DFT results

ordered Ga0.2Al0.8As(1 0 0) slab in Imm2, No. 44, 4.0 Å thick
functional: DFT (PBEsol)
surface energy γ: 0.66 J m⁻²

RhNiAs(1 0 0) slab in P4/nmm, No. 129, 8.9 Å thick
functional: SevenNet-l3i5 (machine-learned potential)
surface energy γ: 1.14 J m⁻²

Au(1 1 1) slab in Fm-3m, No. 225, 14.1 Å thick
functional: PBE+D3
remark: doubtful: it includes the strain energy of another functional's geometry
surface energy γ: 1.51 J m⁻²
expt.: Au (Fm-3m): mean surface energy = 1.4 J/m² (solid-vapor)

ordered Sc0.5Al0.5N(11-20) slab in R-3m, No. 166, 7.6 Å thick
functional: DFT (PBEsol)
surface energy γ: 2.88 J m⁻²